Calculated properties

Mg4SSeTe2 (space group R3m) | PET-OMAD-S (machine-learned potential) | elastic constant C44 11.19 GPa | Poisson's ratio (Hill average) 0.354 | longitudinal speed of sound in a polycrystal 4.182 km/s | transverse speed of sound in a polycrystal 1.990 km/s | elastic Debye temperature 218.0 K
Mn (space group Fm-3m), at p = 8 GPa | AM05 (remark: doubtful) | density of states within about 0.2 eV of the Fermi level 1.393 states/eV per atom | mean Fermi velocity 4.254 10⁵ m/s
Ag3Se2 (space group P-421m), cell parameters taken from Cu3Se2 | r2SCAN | density of states within about 0.2 eV of the Fermi level 0.623 states/eV per atom
karrooite (MgTi2O5) (space group Cmcm), +1% biaxial strain in the (001) plane | PBE | energy relative to the unstrained cell 2.318 meV/atom | mean in-plane stress, positive in tension 3.420 GPa
AlCl3 (space group R-3c) | LDA | bulk modulus 54 GPa
MoCrS4 (space group P-6m2), -1.2% biaxial strain in the (0001) plane | SevenNet-0+D3(BJ) (machine-learned potential) (remark: without LO-TO splitting) | highest zone-center phonon frequency 429 cm⁻¹
AsB4N3 (space group Pmm2), +1% (100) biaxial strain | MACE-MPA-0 (machine-learned potential) | volume 7.8 Å³ per atom
Na2H3CO4F (space group P21/m), -1% (010) biaxial strain | r2SCAN | volume 9.5 Å³ per atom
MoSe4Ta, sheet, uniaxial ΔL/L0 = +1% along the in-plane direction orthogonal to a shortest lattice vector | r2SCAN | transverse strain in the plane -0.273 %
O4ScTa (space group Pc) | vdW-DF-C09 | mean electron effective mass 1.34 electron masses
AlGa (space group P4/mmm), at p = 2 GPa | rVV10 | lowest optical phonon at the zone centre (negative if imaginary) 131.3 cm⁻¹
AlAs4In3 (space group Cm), under +0.75% shear between [001] and [010] | LDA | mean distance to the nearest neighbour 2.517 Å | shortest distance from As to its first shell of neighbours 2.437 Å | longest distance from As to its first shell of neighbours 2.628 Å
Ge2Sc2Te5 (space group P-3m1), +1.5% (0001) biaxial strain | TASK | calculated band gap 0.80 eV
MoO9Te2 (space group Cmmm) | SevenNet-l3i5 (machine-learned potential) | lowest optical phonon at the zone centre (negative if imaginary) -268.2 cm⁻¹
PbSSnTe (space group Pmn21), -1% (010) biaxial strain | rev-vdW-DF2 | longest distance from Pb to its first shell of neighbours 2.887 Å | strain normal to the (010) plane 0.228 %
Ta5V2C6Si (space group R3m), +3% biaxial strain in the (0001) plane, other dimensions held | r2SCAN | density of states within about 0.4 eV of the Fermi level 0.460 states/eV per atom | mean in-plane stress, positive in tension 17.30 GPa
AgCuAl2 (space group P2/m), +2.4% biaxial strain in the (001) plane | PET-OMAD-S (machine-learned potential) | lowest optical phonon at the zone centre (negative if imaginary) 78.46 cm⁻¹
tetragonal BaO3Ti, +2.4% biaxial (110) strain at constant perpendicular cell length | r2SCAN | calculated smallest direct gap 2.618 eV [expt.: unstrained BaO3Ti (P4mm): smallest direct gap = 3.05 eV (298 K, optical absorption)]
BaO6SrZr2 (space group P4/mmm) | r2SCAN (remark: doubtful: it includes the strain energy of another functional's geometry) | formation energy -3.61 eV per atom
Ge3Si (space group P3m1) | revTPSS (remark: doubtful: it includes the strain energy of another functional's geometry) | formation energy 0.03 eV per atom
GeO7SiY2 (space group Cm) | PBE | calculated band gap 4.57 eV
GeN8Si5 (space group Pm), +1.6% (010) biaxial strain | LDA | volume 10.9 Å³ per atom
Cu2In2O5 (space group P63/mmc) | RPBE | net magnetic moment 0.22 μB per atom
ReTe2, sheet, cell parameters taken from WTe2 | PBE | work function 3.69 eV